Simulation summary

1. ordered Hf0.5Zr0.5O2 in Cmmm, orthorhombic, K atom occupying a Hf lattice site (K_Hf): r²SCAN (remark: this charge state isn't settled) Q_Bader(K), q = +1 0.82 e, Q_Bader(K), q = -3 0.80 e